Simulation summary

According to r²SCAN+D3(BJ), Hf3SSeTe4 [P3m1, no. 156] ((0001) in-plane biaxial strain of +1.6%) has a density of states within about 0.2 eV of the Fermi level of 0.112 states/eV per atom, an energy relative to the unstrained cell of 5.088 meV/atom and a mean in-plane stress, positive in tension of 1.830 GPa.
According to DFT (PBEsol), C4Zr5 [R-3m, no. 166] has a density of states within about 0.2 eV of the Fermi level of 0.406 states/eV per atom.
According to mBEEF, TaNiCo4 [F-43m] has a density of states within about 0.2 eV of the Fermi level of 1.089 states/eV per atom, a spin polarisation near the Fermi level of -59.26 % and a largest spin moment on one atom of 1.531 μB.
According to r2SCAN meta-GGA, Co4MnPd4 [I4/mmm, no. 139] (constrained to the MnCo4Ni4 lattice) has a density of states within about 0.2 eV of the Fermi level of 0.658 states/eV per atom, a spin polarisation near the Fermi level of -50.15 %, a shear modulus (Hill average) of 128.5 GPa, a Young's modulus (Hill average) of 349.6 GPa, an elastic constant C11 of 671.4 GPa and an elastic constant C12 of 225.8 GPa.